Simulation summary

a shorted capacitor of polar (Pca21) ZrO2 (001) between Ti-ended TiN(111) electrodes, 8 cation planes thick, rock-salt TiN strained to fit the film, abrupt single-domain model, polarization counted from cubic fluorite, with 1/2 O removed and 1/2 N added for each outermost cation at its top interface, polarized toward the top interface, at the interface that the polarization points toward by r²SCAN+rVV10 (remark: not checked against measurements; the film reconstructed here) -> surface density of contacts between the film's Zr and the electrode's Ti 26.3 per nm², shortest contact distance between film Zr and electrode Ti atoms 2.86 Å, average Zr(film)–Ti(electrode) bond length 3.28 Å